Calculated properties

orthorhombic B10C2Mg5Na (Amm2) by r2SCAN -> density ρ 2.74 g/cc, cohesive energy 4.92 eV/atom, total density of states (TDOS) at E_F 0.151 per eV per atom
triclinic AcBaO6ScZr (P1) by r2SCAN -> net magnetic moment μ 0.0 μB/atom
cubic MnPtSi (manganese platinum silicide) (F-43m) by r2SCAN -> calculated bandgap energy 0.0 eV
orthorhombic Cr4TiMoN6 (chromium titanium molybdenum nitride) (Pmmn) by r2SCAN -> net magnetic moment μ 0.0 μB/atom